Calculated properties

At the revPBE level, half-Heusler GdPdBi shows a B0 of 69 GPa.
At the r2SCAN+rVV10 level, vacancy-ordered double perovskite Cs2SnBr6 shows a ΔEf of -1.46 eV/atom.